DFT results

At the DFT-r2SCAN level, monoclinic Co3Ru3W2 [Pm] shows a magnetic moment of 0.00 Bohr magnetons per atom.
At the a learned potential (on structures that it relaxed and DFT didn't) level, Hg2Nb2O7 [Fd-3m] (ion: O, by: vacancy, directions: 1) (remark: here with no correction for the supercell's size) shows an activation energy for oxygen migration by the vacancy mechanism along the most favourable path, from a machine-learned interatomic potential of 0.18 eV.
At the DFT-r2SCAN level, orthorhombic NiPtSi2 (101) [Pmn21] (spin polarization neglected) shows a surface energy γ of 1.42 J m⁻².
At the r²SCAN+rVV10 level, tetragonal Hg3Te4Zn [I-42m] shows a V/N of 33.0 A^3/atom.
At the HSEsol level, monoclinic Cu16InPSe24Sn8Te7Zn7 [Cm] shows an E_form of -0.45 eV per atom.
According to DFT-PBEsol, trigonal Ca4Cu2Te3 [P-3m1] has an E_form of -1.08 eV per atom.
According to DFT-r2SCAN, BaSrTiO4 [P4/nmm] has a V/N of 14.5 A^3/atom.
At the HSE06+D3 level, YIrW3Se12 [R3] shows a calculated energy band gap of 1.42 eV.
At the r²SCAN+rVV10 level, monoclinic B2Br4CdDy3FH8O2 (001) [Pm] (remark: 4f levels left out) shows an electron affinity (semilocal DFT) of 3.52 eV and a semi-local DFT ionization potential (IP) of 7.50 eV.
According to r²SCAN+U, hexagonal Cu3Nb7O19 [P63/m] has a magnetic moment of 0.00 Bohr magnetons per atom.
According to the learned potential PET-OMATPES, at its own relaxed structure and not DFT's, Ba14Sr6CuU7O42 [P-1] has a V0 (MLIP-relaxed structure) of 17.07 A^3/atom, a formation energy ΔEf with structures relaxed and evaluated by a machine-learned interatomic potential of -3.289 eV per atom and a ΔE_MLIP vs. competing phases (all phases MLIP-relaxed) of 17 meV/atom.
At the r²SCAN+U level, wolframite-type manganese(II) molybdate [P2/c] shows a density ρ of 5.20 g/cm³ and an energy relative to competing phases of -78 meV/atom. When MnMoO4 (monoclinic, C2/m) is measured, the density is 4.05 g/cm³ (298 K).